[r²SCAN] Sn at the Σ11 (332) symmetric tilt grain boundary about [1-10] in bcc Mo, one Mo atom replaced by solute per 0.93 nm² of GB, 3.8 Å from the boundary plane (remark: this method missed its lab check): segregation energy from a substitutional site in bulk Mo (negative if bound) = -0.27 eV
[HSE06-D3(BJ)//r²SCAN+rVV10] otherwise H-covered Si(001)-2×1 with rebonded SB steps, reaction GeH3CH3(g) → GeH2CH3* + H* (dissociative adsorption) at two neighbouring rebonded atoms at a step's foot (bare Si and bare Si), 4.73 nm² cell (remark: r2SCAN+rVV10 missed its lab check on barriers): activation barrier (from the adsorbed state) = 0.15 eV, transition-state energy (relative to the separated reactants) = -0.39 eV, reverse barrier = 2.43 eV, overall barrier (largest rise from any state to a later one) = 0.15 eV
[rev-vdW-DF2] decomposition of surface-bound HCOOH to surface-bound CHOH and oxygen adatom on Ir(111) (remark: this method missed its lab check): activation barrier from the adsorbed reactant = 0.90 eV, energy of the transition state relative to the gas-phase reactant = 0.16 eV
[ωB97M-V with measured sublimation enthalpies and rev-vdW-DF2's formation energy of the solid] the reaction Ti(N(CH3)2)3Cp(g) + Al(CH3)3(g) → TiAl(s) + 15/4 C2H4(g) + 3 HCN(g) + 7/2 CH4(g) (remark: this method missed its lab check): reaction enthalpy at 298 K = 4.53 eV
[r²SCAN] wurtzite AlN co-doped with Mg (8.33% of cation sites) and Hf (8.33% of cation sites), (0001) layer biaxially strained by -1%, one Al40Mg4Hf4N48 quasirandom cell, no configurational averaging (remark: the same calculation in r2SCAN+rVV10 missed its lab check): optical permittivity perpendicular to c = 4.46, optical permittivity along c = 4.71
[PBEsol + Boltzmann transport with a constant mean free path] SrAu2In2 in Pnma, relaxed using the r2SCAN functional, b the shortest axis and c the longest (remark: not checked against measurements): transverse orbital magnetoresistance Δρ/ρ (averaged over three axes, with field times mean free path at 100 T nm) = 5.8 %, transverse orbital magnetoresistance Δρ/ρ (averaged over three axes, with field times mean free path at 1000 T nm) = 110 %, longitudinal orbital magnetoresistance Δρ/ρ (averaged over three axes, with field times mean free path at 100 T nm) = 2.9 %, longitudinal orbital magnetoresistance Δρ/ρ (averaged over three axes, with field times mean free path at 1000 T nm) = 37 %
[HSE06 on r²SCAN geometries] low-density amorphous InGaZnO4 (5.24 g/cm³), In atom (with a share of the trapped electrons; neighbours O at 2.09, 2.14 and 2.18 Å; nearest metal In at 2.90 Å; 3.9 Å from the defect) at an O vacancy holding one H (charge -1; as H on metal; the missing O was bonded to 2 Ga and 1 Zn; nearest metals Ga at 1.8 Å, Ga at 1.9 Å, Zn at 2.4 Å, Zn at 3.1 Å and Zn at 3.3 Å) (remark: such values missed their lab check, which had only other elements; a learned potential made the glass; metals trap two of the electrons, and in HSE06 such forms are almost never as stable as charge +1; the sign means little, as η is near 1): quadrupole coupling C_Q of ¹¹⁵In = 464 MHz, field-gradient asymmetry η = 0.91
[transition-state theory on rev-vdW-DF2//r²SCAN+rVV10] a-HfO2 (6.7 OH/nm²), reaction [C6H6N]* + Ru(tmm)(CO)3 → [C6H6N]Ru(tmm)(CO)2* + CO (Ru(tmm)(CO)3 = tricarbonyl(trimethylenemethane)ruthenium) at a full inhibitor layer of aniline (bound by aniline + OH* → C6H6N* + H2O; 4.2 per nm²), less one molecule per cell,, supercell area 1.19 nm², p_gas = 10 Pa (remark: not checked against measurements; from a constrained structure, not a true saddle; one patch of a glass that a learned potential made; with estimated vibrations): log10 of the net rate per site in s⁻¹, ignoring competing reactions (150 °C) = -25.9, log10 of the net rate per site in s⁻¹, ignoring competing reactions (250 °C) = -21.0, log10 of the net rate per site in s⁻¹, ignoring competing reactions (350 °C) = -17.7
[r²SCAN] non-crystalline In-Zn oxide of metal composition In:Zn = 1:3, O atom (bonded to 1 In and 3 Zn; 2.98 Å from the defect) at an O vacancy (charge 0; the missing O was bonded to 1 In and 3 Zn; nearest metals Zn at 1.7 Å, Zn at 1.9 Å, In at 2.2 Å, Zn at 2.4 Å and Zn at 3.1 Å) (remark: not checked against measurements; a learned potential made the glass; it may ionize in a larger cell; with the core hole its sign may differ): initial-state O 1s binding-energy shift (relative to its element's mean in the defect-free film) = 0.30 eV, initial-state O 1s binding-energy shift (relative to the same atom without the defect) = 0.09 eV
[r²SCAN+rVV10] clean GaAs(001)-c(4×4)β surface, reaction H2O(g) → OH* + H* (dissociative adsorption) at the two atoms of one dimer (bare As and bare As), at the center dimer of a dimer block, 1.28 nm² supercell (remark: not checked against measurements): adsorption energy before reaction (negative if bound) = -0.28 eV, reaction energy (from the separated reactants to the product) = 1.22 eV
[binary-encounter-Bethe (BEB) theory on Hartree-Fock orbitals with an ωB97M-V threshold] gaseous IrCp(C2H4)(CO), name: carbonyl(cyclopentadienyl)(ethylene)iridium (remark: not checked against measurements; Hartree-Fock's electronic state may differ from DFT's): total electron-impact ionization cross section at 50 eV = 22.3 Å², total electron-impact ionization cross section at 70 eV = 23.8 Å², total electron-impact ionization cross section at 100 eV = 23.4 Å², total electron-impact ionization cross section at 200 eV = 18.9 Å², total electron-impact ionization cross section at 500 eV = 11.2 Å², total electron-impact ionization cross section at 1000 eV = 6.85 Å²
[r²SCAN] low quartz (silica), Al-for-Si substitution neighboring a C-for-Si substitution, charge 0, C1 symmetry, local vibrational mode: the highest of 2, mainly a stretch of O-C (remark: its lab check passed, but had no case like this): harmonic wavenumber = 1635 cm-1, harmonic wavenumber (¹³C in place of ¹²C at the defect's C) = 1593 cm-1, harmonic wavenumber (¹⁸O in place of ¹⁶O at an O 1.24 Å from the defect's C) = 1609 cm-1